Computed values

crystal & symmetry & case & method & remark & result \\
\hline
Mo2SiGe & Cmmm & on the lattice of Ti2SiGe & r2SCAN+rVV10 & - & density of electronic states g(E) within roughly 0.2 eV on either side of the Fermi level 0.844 states/eV per atom; mean Fermi velocity ⟨v$_F$⟩ 4.848 10⁵ m/s \\
VTi$_2$Ge$_6$ & C222 & - & r2SCAN & - & density of electronic states g(E) within roughly 0.2 eV on either side of the Fermi level 0.376 states/eV per atom \\
WV$_3$Si$_2$C$_2$ & P3m1 & - & PBEsol & - & density of electronic states g(E) within roughly 0.2 eV on either side of the Fermi level 0.613 states/eV per atom; Hill shear modulus 122.0 GPa; Young's modulus (Voigt–Reuss–Hill average) 310.6 GPa; elastic tensor component C$_{11}$ 338.6 GPa; elastic tensor component C$_{12}$ 140.4 GPa; elastic tensor component C$_{13}$ 190.1 GPa \\
W$_2$NbCN$_2$ & Cm & - & BEEF-vdW & - & density of electronic states g(E) within roughly 0.2 eV on either side of the Fermi level 0.325 states/eV per atom \\
IrLaCa$_2$Ba & P4/mmm & - & HSE06 & - & density of electronic states g(E) within roughly 0.2 eV on either side of the Fermi level 0.642 states/eV per atom \\
Ru2PtNi & Pmmm & - & HSE06 & doubtful: the average over energy may be far from the value at the Fermi level itself, and can even change the other way & density of electronic states g(E) within roughly 0.2 eV on either side of the Fermi level 0.739 states/eV per atom \\
GaZr$_5$ & P4/mmm & - & PBEsol & - & density of electronic states g(E) within roughly 0.2 eV on either side of the Fermi level 1.099 states/eV per atom; Hill shear modulus 32.08 GPa; Young's modulus (Voigt–Reuss–Hill average) 87.16 GPa; elastic tensor component C$_{11}$ 153.5 GPa; elastic tensor component C$_{12}$ 57.66 GPa; elastic tensor component C$_{13}$ 94.39 GPa \\
MoZr$_2$HfN$_4$ & Pmmm & - & PBEsol & - & density of electronic states g(E) within roughly 0.2 eV on either side of the Fermi level 0.384 states/eV per atom \\
Ag$_3$Ru$_3$MoW & Amm2 & - & HISS & - & density of electronic states g(E) within roughly 0.2 eV on either side of the Fermi level 0.374 states/eV per atom \\
AgAuSn & F-43m & - & WC & - & density of electronic states g(E) within roughly 0.2 eV on either side of the Fermi level 0.377 states/eV per atom; mean Fermi velocity ⟨v$_F$⟩ 10.87 10⁵ m/s \\
Mo$_2$SSe$_2$Te & P3m1 & constrained to the Sn$_2$SSe$_2$Te lattice & rMS-RPBEl & - & density of electronic states g(E) within roughly 0.2 eV on either side of the Fermi level 0.561 states/eV per atom; near-E$_F$ spin polarization 95.62 %; max. atomic spin moment m$_s$ 2.015 μ_B \\
Zr2VAuN & P4/mmm & - & r2SCAN & - & density of electronic states g(E) within roughly 0.2 eV on either side of the Fermi level 0.685 states/eV per atom \\
W$_3$Ti & P2/m & - & PBEsol+SOC & - & density of electronic states g(E) within roughly 0.2 eV on either side of the Fermi level 0.905 states/eV per atom; mean Fermi velocity ⟨v$_F$⟩ 3.765 10⁵ m/s \\
ZnAu$_3$Y$_2$ & R$\bar{3}$m & - & vdW-DF-cx & - & density of electronic states g(E) within roughly 0.2 eV on either side of the Fermi level 0.667 states/eV per atom \\
Pt6CuSb & Fm-3m & - & r2SCAN & doubtful: the average over energy may be far from the value at the Fermi level itself, and can even change the other way & density of electronic states g(E) within roughly 0.2 eV on either side of the Fermi level 0.692 states/eV per atom \\
NiZn8 & I4/mmm & - & SOGGA & - & density of electronic states g(E) within roughly 0.2 eV on either side of the Fermi level 0.261 states/eV per atom \\
ZnIn$_2$Hf & I$\bar{4}$m2 & - & OFR2 & - & density of electronic states g(E) within roughly 0.2 eV on either side of the Fermi level 0.631 states/eV per atom; mean Fermi velocity ⟨v$_F$⟩ 5.130 10⁵ m/s \\
Si$_2$CGe & Fmm2 & - & LDA & - & density of electronic states g(E) within roughly 0.2 eV on either side of the Fermi level 0.064 states/eV per atom \\
LuLa$_2$O$_3$ & P$\bar{3}$m1 & - & PBEsol & - & density of electronic states g(E) within roughly 0.2 eV on either side of the Fermi level 0.453 states/eV per atom \\
MoW$_2$ & P4/mmm & - & SCAN & - & density of electronic states g(E) within roughly 0.2 eV on either side of the Fermi level 0.455 states/eV per atom \\
CuPd$_2$Nb & P4/mmm & - & LDA & - & density of electronic states g(E) within roughly 0.2 eV on either side of the Fermi level 1.882 states/eV per atom; mean Fermi velocity ⟨v$_F$⟩ 1.957 10⁵ m/s \\
Ir$_2$VNb & P4/mmm & - & PBEsol & - & density of electronic states g(E) within roughly 0.2 eV on either side of the Fermi level 0.848 states/eV per atom; mean Fermi velocity ⟨v$_F$⟩ 4.311 10⁵ m/s; Hill shear modulus 129.0 GPa; Young's modulus (Voigt–Reuss–Hill average) 337.4 GPa; elastic tensor component C$_{11}$ 494.1 GPa; elastic tensor component C$_{12}$ 151.3 GPa \\
IrPd$_5$Mo$_2$ & Amm2 & shear strain of +3.38% between the [100] and [001] directions & LDA & - & density of electronic states g(E) within roughly 0.2 eV on either side of the Fermi level 0.775 states/eV per atom; total energy per atom referenced to zero strain 4.341 meV/atom; shearing stress 2.934 GPa \\
Heusler GaNi$_2$Ta & - & - & HSE06 & - & density of electronic states g(E) within roughly 0.2 eV on either side of the Fermi level 0.333 states/eV per atom; mean Fermi velocity ⟨v$_F$⟩ 5.364 10⁵ m/s \\